Computed values

- KLi2Bi [Pmmn]: r2SCAN+rVV10 shifted to the HSE06 gap refractive index n (λ → ∞) 2.73, electronic dielectric constant 7.43, RI at 589 nm 3.33, Δn (long-wavelength limit) 0.056, double refraction for 589 nm light 0.360, threshold energy for direct absorption of 1 per micrometer 1.36 eV
- WNi5Cu2 [I4/mmm]: DFT-r2SCAN n(W 5d) per atom summed over filled states 5.0, occupied W 5d band center relative to the Fermi level -3.93 eV, n(Ni 3d) per atom summed over filled states 8.8, occupied Ni 3d band center relative to the Fermi level -2.19 eV, n(Cu 3d) per atom summed over filled states 9.8, occupied Cu 3d band center relative to the Fermi level -2.82 eV